{"compound": "ZnPd4CaSb2", "space_group": "R-3m, no. 166", "method": "r2SCAN meta-GGA", "number of electrons in occupied 4d states per Pd atom": 9.5, "mean energy of the filled palladium 4d states measured from the Fermi level [eV]": -3.13, "number of electrons in occupied 3d states per Zn atom": 10, "mean energy of the filled zinc 3d states measured from the Fermi level [eV]": -7.46, "number of electrons in occupied 5s states per Sb atom": 1.6, "mean energy of the filled antimony 5s states measured from the Fermi level [eV]": -9.99}
{"compound": "Ga2IrHf", "space_group": "Cmcm, no. 63", "method": "r2SCAN meta-GGA", "number of electrons in occupied 4p states per Ga atom": 2.3, "mean energy of the filled gallium 4p states measured from the Fermi level [eV]": -3.76}
{"compound": "strontium manganese pyrophosphate", "space_group": "P2_1/c, no. 14", "method": "r2SCAN+U", "number of electrons in occupied 3d states per Mn atom": 5.2, "mean energy of the filled manganese 3d states measured from the valence band edge [eV]": -2.17, "number of electrons in occupied 3p states per P atom": 1.1, "mean energy of the filled phosphorus 3p states measured from the valence band edge [eV]": -6.28, "number of electrons in occupied 2p states per O atom": 5.1, "mean energy of the filled oxygen 2p states measured from the valence band edge [eV]": -3.92}
{"compound": "RhRuScSi", "space_group": "F-43m, no. 216", "method": "r2SCAN meta-GGA", "number of electrons in occupied 3d states per Sc atom": 1.9, "mean energy of the filled scandium 3d states measured from the Fermi level [eV]": -3.27, "number of electrons in occupied 4d states per Ru atom": 7.5, "mean energy of the filled ruthenium 4d states measured from the Fermi level [eV]": -2.86, "number of electrons in occupied 4d states per Rh atom": 8.3, "mean energy of the filled rhodium 4d states measured from the Fermi level [eV]": -3.65}
{"compound": "Co6TiGe6", "space_group": "P6/mmm, no. 191", "method": "r2SCAN meta-GGA", "number of electrons in occupied 3d states per Ti atom": 3.0, "mean energy of the filled titanium 3d states measured from the Fermi level [eV]": -2.22, "number of electrons in occupied 3d states per Co atom": 8.0, "mean energy of the filled cobalt 3d states measured from the Fermi level [eV]": -1.92, "number of electrons in occupied 4s states per Ge atom": 1.4, "mean energy of the filled germanium 4s states measured from the Fermi level [eV]": -9.42}
{"compound": "C2H6O2S", "space_group": "Cmcm, no. 63", "method": "r2SCAN+rVV10", "number of electrons in occupied 3p states per S atom": 1.6, "mean energy of the filled sulfur 3p states measured from the valence band edge [eV]": -5.38}
{"compound": "Ti4TaIr", "space_group": "C2/m", "method": "r2SCAN meta-GGA", "number of electrons in occupied 3d states per Ti atom": 2.9, "mean energy of the filled titanium 3d states measured from the Fermi level [eV]": -1.55, "number of electrons in occupied 5d states per Ta atom": 4.2, "mean energy of the filled tantalum 5d states measured from the Fermi level [eV]": -1.90, "number of electrons in occupied 5d states per Ir atom": 7.9, "mean energy of the filled iridium 5d states measured from the Fermi level [eV]": -3.70}
{"compound": "ZrSnO3", "space_group": "R-3", "method": "r2SCAN+rVV10", "number of electrons in occupied 4d states per Zr atom": 1.8, "mean energy of the filled zirconium 4d states measured from the valence band edge [eV]": -4.64, "number of electrons in occupied 5s states per Sn atom": 1.6, "mean energy of the filled tin 5s states measured from the valence band edge [eV]": -4.51, "number of electrons in occupied 5p states per Sn atom": 1.1, "mean energy of the filled tin 5p states measured from the valence band edge [eV]": -3.51}
{"compound": "RhRuYGe2", "space_group": "I-4m2, no. 119", "method": "r2SCAN meta-GGA", "number of electrons in occupied 4s states per Ge atom": 1.3, "mean energy of the filled germanium 4s states measured from the Fermi level [eV]": -9.58, "number of electrons in occupied 4p states per Ge atom": 2.8, "mean energy of the filled germanium 4p states measured from the Fermi level [eV]": -3.81}
{"compound": "CrLa2BaN4", "space_group": "Cmcm, no. 63", "method": "r2SCAN meta-GGA", "number of electrons in occupied 5p states per Ba atom": 5.9, "mean energy of the filled barium 5p states measured from the Fermi level [eV]": -13.60, "number of electrons in occupied 5d states per La atom": 1.5, "mean energy of the filled lanthanum 5d states measured from the Fermi level [eV]": -2.84, "number of electrons in occupied 4f states per La atom": 0.2, "mean energy of the filled lanthanum 4f states measured from the Fermi level [eV]": -2.25}
{"compound": "SnCu2Y", "space_group": "P6_3/mmc, no. 194", "method": "r2SCAN meta-GGA", "number of electrons in occupied 4d states per Y atom": 2.3, "mean energy of the filled yttrium 4d states measured from the Fermi level [eV]": -2.23, "number of electrons in occupied 3d states per Cu atom": 9.7, "mean energy of the filled copper 3d states measured from the Fermi level [eV]": -3.12, "number of electrons in occupied 5s states per Sn atom": 1.4, "mean energy of the filled tin 5s states measured from the Fermi level [eV]": -7.81}
{"compound": "Fe5MoHf6", "space_group": "Cmmm, no. 65", "method": "r2SCAN meta-GGA", "number of electrons in occupied 5d states per Hf atom": 3.1, "mean energy of the filled hafnium 5d states measured from the Fermi level [eV]": -2.12, "number of electrons in occupied 4d states per Mo atom": 5.6, "mean energy of the filled molybdenum 4d states measured from the Fermi level [eV]": -1.61, "number of electrons in occupied 3d states per Fe atom": 6.9, "mean energy of the filled iron 3d states measured from the Fermi level [eV]": -1.57}
{"compound": "GaFeSc4", "space_group": "P-1, no. 2", "method": "r2SCAN meta-GGA", "number of electrons in occupied 4p states per Ga atom": 2.9, "mean energy of the filled gallium 4p states measured from the Fermi level [eV]": -1.77}
{"compound": "Ca2B8O15", "space_group": "P-1, no. 2", "method": "r2SCAN meta-GGA", "number of electrons in occupied 2p states per B atom": 1.1, "mean energy of the filled boron 2p states measured from the valence band edge [eV]": -5.38, "number of electrons in occupied 2p states per O atom": 4.9, "mean energy of the filled oxygen 2p states measured from the valence band edge [eV]": -3.24}
{"compound": "NpFePbO6", "space_group": "P-31c, no. 163", "method": "r2SCAN+U", "number of electrons in occupied 6s states per Pb atom": 1.9, "mean energy of the filled lead 6s states measured from the valence band edge [eV]": -5.44, "number of electrons in occupied 6p states per Pb atom": 0.7, "mean energy of the filled lead 6p states measured from the valence band edge [eV]": -3.57, "number of electrons in occupied 3d states per Fe atom": 5.6, "mean energy of the filled iron 3d states measured from the valence band edge [eV]": -5.93}
{"compound": "ordered BaTa0.5Nb0.5O3", "space_group": "Fm-3m, no. 225", "method": "r2SCAN meta-GGA", "number of electrons in occupied 5p states per Ba atom": 5.9, "mean energy of the filled barium 5p states measured from the Fermi level [eV]": -14.20, "number of electrons in occupied 5d states per Ta atom": 2.7, "mean energy of the filled tantalum 5d states measured from the Fermi level [eV]": -5.80, "number of electrons in occupied 4d states per Nb atom": 3.0, "mean energy of the filled niobium 4d states measured from the Fermi level [eV]": -4.71}
{"compound": "NpO8I2", "space_group": "P2_1/c, no. 14", "method": "r2SCAN+rVV10", "number of electrons in occupied 2p states per O atom": 4.7, "mean energy of the filled oxygen 2p states measured from the valence band edge [eV]": -3.00}
{"compound": "AlCdAsSe", "space_group": "R3m, no. 160", "method": "r2SCAN+rVV10", "number of electrons in occupied 4d states per Cd atom": 10, "mean energy of the filled cadmium 4d states measured from the valence band edge [eV]": -8.09, "number of electrons in occupied 3p states per Al atom": 1.7, "number of electrons in occupied 4s states per As atom": 1.5, "mean energy of the filled arsenic 4s states measured from the valence band edge [eV]": -10.46, "number of electrons in occupied 4p states per As atom": 4.1}
{"compound": "Y2Sn3", "space_group": "P-1", "method": "r2SCAN meta-GGA", "number of electrons in occupied 4d states per Y atom": 2.2, "mean energy of the filled yttrium 4d states measured from the Fermi level [eV]": -2.26, "number of electrons in occupied 5s states per Sn atom": 1.4, "mean energy of the filled tin 5s states measured from the Fermi level [eV]": -7.53, "number of electrons in occupied 5p states per Sn atom": 2.8, "mean energy of the filled tin 5p states measured from the Fermi level [eV]": -2.76}
{"compound": "Sc2Fe3Rh", "space_group": "P63/mmc", "method": "r2SCAN meta-GGA", "number of electrons in occupied 3d states per Sc atom": 1.9, "mean energy of the filled scandium 3d states measured from the Fermi level [eV]": -1.88, "number of electrons in occupied 3d states per Fe atom": 6.7, "mean energy of the filled iron 3d states measured from the Fermi level [eV]": -2.60, "number of electrons in occupied 4d states per Rh atom": 8.4, "mean energy of the filled rhodium 4d states measured from the Fermi level [eV]": -3.07}
{"compound": "MnZnAc2O6", "space_group": "C2/m, no. 12", "method": "r2SCAN+U", "number of electrons in occupied 5f states per Ac atom": 0.4, "mean energy of the filled actinium 5f states measured from the valence band edge [eV]": -2.35, "number of electrons in occupied 2p states per O atom": 4.9, "mean energy of the filled oxygen 2p states measured from the valence band edge [eV]": -2.17}
{"compound": "InY3B", "space_group": "Pm-3m, no. 221", "method": "r2SCAN meta-GGA", "number of electrons in occupied 4d states per Y atom": 1.9, "mean energy of the filled yttrium 4d states measured from the Fermi level [eV]": -1.23, "number of electrons in occupied 5s states per In atom": 1.2, "mean energy of the filled indium 5s states measured from the Fermi level [eV]": -4.81, "number of electrons in occupied 5p states per In atom": 2.7, "mean energy of the filled indium 5p states measured from the Fermi level [eV]": -0.77}
{"compound": "Rh2NiPa", "space_group": "P4/mmm, no. 123", "method": "r2SCAN meta-GGA", "number of electrons in occupied 6d states per Pa atom": 3.3, "mean energy of the filled protactinium 6d states measured from the Fermi level [eV]": -3.43, "number of electrons in occupied 5f states per Pa atom": 1.7, "mean energy of the filled protactinium 5f states measured from the Fermi level [eV]": -2.19, "number of electrons in occupied 3d states per Ni atom": 8.8, "mean energy of the filled nickel 3d states measured from the Fermi level [eV]": -1.69}
{"compound": "Co2Sb3Te", "space_group": "Pm, no. 6", "method": "r2SCAN meta-GGA", "number of electrons in occupied 3d states per Co atom": 8.0, "mean energy of the filled cobalt 3d states measured from the Fermi level [eV]": -1.64, "number of electrons in occupied 5s states per Sb atom": 1.7, "mean energy of the filled antimony 5s states measured from the Fermi level [eV]": -9.27, "number of electrons in occupied 5p states per Sb atom": 3.3, "mean energy of the filled antimony 5p states measured from the Fermi level [eV]": -3.14}
{"compound": "ordered Ge0.5Si0.5O2", "space_group": "I-4, no. 82", "method": "r2SCAN meta-GGA", "number of electrons in occupied 2p states per O atom": 5.1, "mean energy of the filled oxygen 2p states measured from the valence band edge [eV]": -1.98}
{"compound": "C18H48Ge4Si", "space_group": "R3", "method": "r2SCAN+rVV10", "number of electrons in occupied 4s states per Ge atom": 1.1, "mean energy of the filled germanium 4s states measured from the valence band edge [eV]": -7.59, "number of electrons in occupied 4p states per Ge atom": 2.4, "mean energy of the filled germanium 4p states measured from the valence band edge [eV]": -2.14, "number of electrons in occupied 3p states per Si atom": 2.1, "number of electrons in occupied 2p states per C atom": 3.5}
{"compound": "PdHg2Rb2Br2Cl6", "space_group": "C2/m, no. 12", "method": "r2SCAN+rVV10", "number of electrons in occupied 4p states per Rb atom": 6.0, "mean energy of the filled rubidium 4p states measured from the valence band edge [eV]": -9.33, "number of electrons in occupied 5d states per Hg atom": 9.9, "mean energy of the filled mercury 5d states measured from the valence band edge [eV]": -6.13, "number of electrons in occupied 4d states per Pd atom": 8.8, "mean energy of the filled palladium 4d states measured from the valence band edge [eV]": -1.39}
{"compound": "CoKB4O6F3", "space_group": "P2_1/c, no. 14", "method": "r2SCAN+U", "number of electrons in occupied 2p states per O atom": 5.0, "mean energy of the filled oxygen 2p states measured from the valence band edge [eV]": -3.96, "number of electrons in occupied 2p states per F atom": 5.6, "mean energy of the filled fluorine 2p states measured from the valence band edge [eV]": -4.26}
{"compound": "La2Ag3Zn4Ga", "space_group": "P-4m2", "method": "r2SCAN meta-GGA", "number of electrons in occupied 5d states per La atom": 2.4, "mean energy of the filled lanthanum 5d states measured from the Fermi level [eV]": -2.03, "number of electrons in occupied 4f states per La atom": 0.2, "mean energy of the filled lanthanum 4f states measured from the Fermi level [eV]": -1.50, "number of electrons in occupied 4d states per Ag atom": 9.8, "mean energy of the filled silver 4d states measured from the Fermi level [eV]": -5.25}
{"compound": "Al6Ti7", "space_group": "R-3m, no. 166", "method": "r2SCAN meta-GGA", "number of electrons in occupied 3d states per Ti atom": 2.9, "mean energy of the filled titanium 3d states measured from the Fermi level [eV]": -1.27, "number of electrons in occupied 3p states per Al atom": 2.5, "mean energy of the filled aluminum 3p states measured from the Fermi level [eV]": -3.24}
{"compound": "ThCeCa2P4", "space_group": "P2/m, no. 10", "method": "r2SCAN+rVV10", "number of electrons in occupied 3p states per P atom": 4.1, "mean energy of the filled phosphorus 3p states measured from the valence band edge [eV]": -1.29}
{"compound": "CuSe2", "space_group": "Pa-3", "method": "r2SCAN meta-GGA", "number of electrons in occupied 3d states per Cu atom": 9.6, "mean energy of the filled copper 3d states measured from the Fermi level [eV]": -2.71, "number of electrons in occupied 4p states per Se atom": 4.4, "mean energy of the filled selenium 4p states measured from the Fermi level [eV]": -3.82}